Calculated properties

Task: estimate the DFT (LDA) result for MgGeSbAs [I212121] (remark: doubtful: it includes the strain energy of another functional's geometry).
Answer: energy of mixing from MgGeAs2 and MgGeSb2 in the I-42d structure 18.59 meV/atom